Simulation summary

We ran rev-vdW-DF2 on Cd adatom on free-standing O-doped 1H-TaS2 monolayer (one upper-face S replaced by O) (TS for passing through the sheet) and found that its shortest Cd-Ta distance is 2.99 Å and its E_def(sheet) is 5.06 eV.